Calculations on CsCrAsPTe7 (#1) with GGA-PBE (remark: doubtful: the run may have ended in a false, metastable or unconverged electronic or spin state) yield a ΔH_f of -0.1 eV atom⁻¹. Calculations on Cr3TaCN3 (#156) with MACE-MPA-0 (machine-learned potential) yield a ΔH_f of -0.4 eV atom⁻¹. Calculations on ordered PtGe0.5Si0.5 (#51) with revPBE (remark: doubtful: it includes the strain energy of another functional's geometry) yield a ΔH_f of -0.5 eV atom⁻¹. With GGA-PBEsol, we obtain for ordered BaSi1.5Ge0.5 (#44) a ΔH_f of -0.4 eV atom⁻¹.